DFT results

formula & symmetry & method & electron-phonon coupling λ \\
\hline
Zr$_{3}$Te$_{2}$ & #139 & linear response in PBEsol & 0.30 \\
YMgPb & I4/mmm & linear response in PBEsol & 0.20 \\
Ca2Pd & Fm-3m & linear response in PBEsol & 0.12 \\
Ac$_{4}$Bi$_{3}$Po & #139 & linear response in PBEsol & 0.20 \\
Ni$_{4}$PdGaAs & #123 & linear response in PBEsol & 0.09 \\
La$_{2}$TlH$_{2}$ & #139 & linear response in r2SCAN & 0.44 \\
ThAu$_{2}$Si$_{2}$ & #139 & linear response in PBEsol & 0.42 \\
Li$_{2}$MgPb & #225 & linear response in r2SCAN & 0.44 \\
D023 titanium trialuminide & - & linear response in r2SCAN & 0.15 \\
ScPtZn & #63 & linear response in PBEsol & 0.29 \\
PdCuBe2 & Fm-3m & linear response in PBEsol & 0.47 \\
TaMoN & #129 & linear response in PBEsol & 0.38 \\
NaIn$_{4}$Pb$_{3}$ & #187 & linear response in PBEsol & 1.24 \\
Li$_{2}$AgGe$_{2}$ & #141 & linear response in PBEsol & 0.30 \\
ScBe & #221 & linear response in PBEsol & 0.51 \\
Ti$_{2}$CN & #141 & linear response in PBEsol & 0.39 \\
LiIr$_{2}$Ga & #225 & linear response in PBEsol & 0.61 \\
BaCa & Pm-3m & linear response in PBEsol & 0.41 \\
CaPdAlSi & #63 & linear response in PBEsol & 0.47 \\
LiRh$_{6}$B$_{4}$ & #187 & linear response in PBEsol & 0.32 \\
YMgRh4 & F-43m & linear response in r2SCAN & 0.54 \\
LiSn2Sb2 & R-3m & linear response in PBEsol & 0.72 \\
LaRhGeSi & Cmcm & linear response in PBEsol & 0.64 \\
ThZrP$_{2}$ & #166 & linear response in PBEsol & 0.35 \\